Calculated properties

ordered FrZn0.5Cd0.5Sb0.25As0.75 (No. 44)
functional: PBEsol
energy of mixing from Fr2ZnCdAs2 and Fr2ZnCdSb2 in the P-6m2 structure: 21.75 meV/atom

Fr2ZnCdSbAs (Cm)
functional: HSE06
energy of mixing from Fr2ZnCdAs2 and Fr2ZnCdSb2 in the P-6m2 structure: 7.303 meV/atom